DFT results

Within PBEsol, Cd2SSe in P3m1, no. 156 is found to have an E_f of -0.58 eV atom⁻¹. A sheet of Sb4Se3S3 in P2/m (1 layer) was studied in optB88-vdW, where its E_vac − E_CBM equals 5.23 eV. PdIr3Si8 in Cmmm, no. 65 was studied in r²SCAN+rVV10 (remark: doubtful: it includes the strain energy of another functional's geometry), where its E_f equals -0.45 eV atom⁻¹. A neutral missing Si atom (VSi) (site 9 of 11) in GeSi11 in Cm, no. 8 (36-atom supercell) was studied in PBE0, where its total spin moment m_s of the cell equals 2 μB and its max. atomic spin moment m_s equals 0.184 μB. Within PBEsol, the (10-10) surface of LiC6 in P6/mmm (11.2 Å film) is found to have an average DOS within approximately ±0.2 eV of the Fermi level of 0.274 states/eV per atom. Within PET-OMat-S (machine-learned potential), the (11-20) surface of InAlPSb in R3m (4.3 Å film) is found to have a surface energy γ of 0.29 J m-2. Within r²SCAN, the (11-20) surface of RuPt in P-6m2 (9.6 Å film) is found to have a surface energy γ of 2.49 J m-2. The (100) surface of LaCuOSe in P4/nmm (6.1 Å film) was studied in SevenNet-0 (machine-learned potential), where its surface energy γ equals 0.69 J m-2.